Calculated properties

a-InGaZnO₄, O atom (bonded to 1 In and 2 Ga; 2.17 Å from the defect) at interstitial H (charge -1; as a hydroxyl; nearest metals Ga at 2.2 Å, Zn at 2.4 Å, Ga at 2.4 Å, In at 2.9 Å and Ga at 3.0 Å)
functional: r²SCAN
remark: not checked against measurements; a learned potential made the glass; metals trap two of the electrons, and in HSE06 such forms are almost never as stable as charge +1; includes a lasting rearrangement of the glass; without the cell's charged background, about 0.2 eV higher per unit of positive charge; with the core hole its sign may differ
initial-state contribution to the O 1s binding energy shift from the average over O atoms in the defect-free film: 0.43 eV
O 1s binding energy shift in the initial-state approximation, relative to the same atom without the defect: 0.35 eV